Simulation summary

Crystal & Symmetry & Case & Functional & Result \\
\hline
TaAlEu2O6 & No. 148 & - & PBE & maximum local magnetic moment 6.66 μB; saturation magnetisation μ_0M_s 1.36 T; magnetic energy difference ΔE = E_other − EFM (lowest-energy other order) 1 meV per magnetic atom \\
RhKTe2 & No. 160 & - & r2SCAN & magnetization M 0.0 μ_B/atom \\
TiHf2N4 & No. 227 & - & r2SCAN & magnetization M 0.0 μ_B/atom \\
ilmenite-type SnTiO3 & - & - & r²SCAN+rVV10 & ΔEf -2.6 eV/atom \\
LiBaBi & Pnma & - & r²SCAN+rVV10 & volume 32 Å³ per atom \\
lithium orthoantimonate (Li3SbO4) & No. 13 & ion: Li, by: vacancy, directions: 1 & a learned potential (on structures that it relaxed and DFT didn't) & activation energy for lithium migration by the vacancy mechanism along the most favourable path, from a machine-learned interatomic potential 0.37 eV \\
Y2BrCl2 & No. 12 & - & HSE06 & calculated minimum direct energy gap 1.27 eV \\
CrVO4-type titanium(III) phosphate & No. 63 & - & r²SCAN+U & ΔEf -2.9 eV/atom \\